DFT results

Calculations on PbPa2O6 in Immm with r2SCAN yield a net magnetization of 0.0 μB per atom.

Calculations on K5BaPd9Se12 in Fmm2 with r2SCAN yield a B0 of 26 GPa.

Calculations on LiAgSiS3 in P21/c with HSE06 yield a calculated energy band gap of 3.8 eV.

With r2SCAN, we obtain for Hf3Sn2B3 in P-6m2 a calculated energy band gap of 0.0 eV.

Calculations on NaInS2 in R-3m with HSE06 with spin-orbit coupling yield a calculated energy band gap of 2.8 eV. In the lab, it shows a band gap of 2.3 eV.

With r2SCAN, we obtain for Mn5FeN2 in Cmmm an average volume per atom of 12 Å3/atom.

With HSE06, we obtain for Bi12Ga11BO48 in Cmmm a net magnetization of 0.0 μB per atom.

Calculations on Ta2CSeS in P63mc with r2SCAN+rVV10 yield an interlayer slip barrier per unit area of 1.90 meV Å⁻² and an interlayer sliding barrier (at the harder gap if there are two) of 1.90 meV Å⁻².